| Formula | Symmetry | Case | Method | Remark | Formation energy E_f [eV] |
|---|---|---|---|---|---|
| Pt3IrGe4 | Pm | point defect Ir_Pt[0] (site 2 of 3), 32-atom supercell, referenced to the pure elements | DFT (r2SCAN) | - | 0.1 |
| AlV15 | Pm-3m | point defect Vac_V[0] (site 1 of 4), 32-site supercell, μ_Al at the Al-rich limit | DFT (r2SCAN) | doubtful | 2.4 |